[PBEsol] InGa2AlO6 (space group Pna21): net moment = 0.0 μB per atom
[r2SCAN+rVV10] Sr2Zr7O16 (space group R-3): net moment = 0.0 μB per atom
[r2SCAN] HfSnO4 (space group Cmmm): net moment = 0.0 μB per atom
[r2SCAN] orthorhombic Au1 Dy1 In2 (space group Cmcm) (remark: 4f moments left out): net moment = 0.0 μB per atom